DFT results

a Ge vacancy with added 4 H near the interface of pseudomorphic Si0.5Ge0.5 on Si(001), 3.5 Å into the Si0.5Ge0.5 from interface 1
functional: DFT (r2SCAN)
remark: one site in one model; a nearby site is lower; a lower state of another sort isn't counted; not checked against measurements
binding energy (positive if bound) relative to 4 separate atoms of interstitial H 8.1 Å into the Si0.5Ge0.5 (Fermi level at the VBM of Si0.5Ge0.5): 7.75 eV